{"compound": "Pb₂Pd₃Sb", "space_group": "Cmc2₁", "method": "r²SCAN+rVV10", "net magnetic moment μ [μ_B/atom]": 0.00}
{"compound": "BiPr₃Te₂", "space_group": "Cmmm", "method": "r²SCAN+rVV10", "enthalpy of formation [eV atom⁻¹]": -1.56}
{"compound": "hausmannite (Mn₃O₄)", "system": "temperature: 300", "measured": "thermal conductivity = 7.23 W/(m K) (ceramic, 310.9 K, bulk density 4.21 g/cm3, not fully dense)", "method": "Boltzmann equation in the hybrid HSE06", "remark": "without scattering by spins", "average lattice thermal conductivity at 300 K from the Boltzmann transport equation (HSE06) [W/mK]": 12.98, "lowest principal lattice thermal conductivity (LTC) at 300 K from an HSE06 phonon BTE calculation [W/mK]": 7.91, "ratio of κ_L along the most conductive direction to that along the least conductive at 300 K (Boltzmann transport, HSE06)": 1.96}
{"compound": "AgCuNiO₄Sn", "space_group": "P2/m", "method": "r2SCAN meta-GGA", "ρ [g/cm^3]": 6.78, "E_hull (compound itself excluded from the hull) [meV atom⁻¹]": 62, "E_coh [eV atom⁻¹]": 4.38}
{"compound": "AlTe₂Tl", "space_group": "I4/mcm", "method": "r²SCAN+rVV10", "remark": "without LO-TO splitting", "highest Γ-point phonon frequency [cm⁻¹]": 342}
{"compound": "AgCdCuS₄Sn", "space_group": "I4̄", "method": "HSE06 hybrid DFT", "net magnetic moment μ [μ_B/atom]": 0.00}
{"compound": "GaAlS3", "space_group": "Cc", "method": "a thermal average over PBEsol's bands (fitted to HSE06's)", "electron conductivity mass m*_c from the HSE06 band structure [m_e]": 0.380}
{"compound": "Cs3SCl", "space_group": "Pnma", "method": "r2SCAN meta-GGA", "r2SCAN high-frequency relative permittivity": 3.04}
{"compound": "OSe₃Te", "space_group": "P1", "system": "(11̄1) facet", "method": "r²SCAN+rVV10", "surface formation energy [J/m²]": 0.27}
{"compound": "La₃O₃Se", "space_group": "R3̄", "method": "r2SCAN meta-GGA", "enthalpy of formation [eV atom⁻¹]": -3.28}
{"compound": "BiGeLa", "space_group": "Cmcm", "method": "vdW-DF-cx", "ρ [g/cm^3]": 8.42, "E_hull (compound itself excluded from the hull) [meV atom⁻¹]": -2, "Fermi-level density of states [per eV per atom]": 0.32}
{"compound": "Ca₂O₇Ta₂", "space_group": "C2/m", "method": "r2SCAN meta-GGA", "enthalpy of formation [eV atom⁻¹]": -3.27}